DFT results

Calculations on Zr_Co (q = 0) in MgZrCo4 in F-43m (periodic cell with 24 atoms) with HSE06 yield a density of states within about 0.4 eV of the Fermi level of 0.359 states/eV per atom, a spin polarisation near the Fermi level of -5.78 %, a net spin moment of the cell of 20.15 μB and a largest spin moment on one atom of 1.867 μB.
Calculations on TaNbMoRh in F-43m with r2SCAN+D3(BJ) yield a density of states within about 0.4 eV of the Fermi level of 0.844 states/eV per atom.
With SOGGA, we obtain for MgCuSiO4 in Imma a density of states within about 0.4 eV of the Fermi level of 0.383 states/eV per atom, a spin polarisation near the Fermi level of -69.98 % and a largest spin moment on one atom of 0.584 μB.
With r²SCAN, we obtain for Ta6CoSn2 in P31m a density of states within about 0.4 eV of the Fermi level of 0.570 states/eV per atom.
With r2SCAN+SOC, we obtain for Mo_W (site 4 of 5) in V2W5C2N5 in P3m1 (20% Mo substitution) a density of states within about 0.4 eV of the Fermi level of 0.321 states/eV per atom.
With HSEsol, we obtain for Pt_Sn in hexagonal Ti3Sn (8.33% Pt substitution) (remark: doubtful: the average over energy may be far from the value at the Fermi level itself, and can even change the other way) a density of states within about 0.4 eV of the Fermi level of 0.695 states/eV per atom.
With r²SCAN, we obtain for CaY2HfAs4 in P2/m a density of states within about 0.4 eV of the Fermi level of 0.127 states/eV per atom.
With r²SCAN, we obtain for a neutral Ti vacancy (site 3 of 4) in Ti4VAl2C3 in R3m (40-atom cell) a density of states within about 0.4 eV of the Fermi level of 0.371 states/eV per atom.